DFT results

At the rVV10 level, TaNb₂VS₁₀ in Pm (remark: doubtful: the cell and its end members may not have kept one structure) shows a mixing energy relative to Nb₃VS₁₀ and Ta₃VS₁₀ in the Pm structure of 0.187 meV per atom.